According to DFT (PBE), KH3F4 (R-3c) (+3% [1-100] uniaxial strain) has a strain energy per atom of 0.930 meV per atom and an applied uniaxial stress (σ > 0 for tension) of 0.754 GPa.